Calculated properties

[GGA-PBEsol] cubic Ni (Fm-3m, No. 225), ledge along [010] on the (100)-oriented surface, unreconstructed, one layer high, from the vicinal (401) surface with terraces 6.9 Å wide, for the Ni atom with 6 neighbours within 2.94 Å: outward relaxation perpendicular to the vicinal surface relative to the bulk-terminated position = -0.11 angstrom, mean bond strain with respect to the bulk crystal = -2.7 %, mean energy of the filled d states (EF set to zero) = -1.60 eV, atomic magnetic moment = 0.78 μB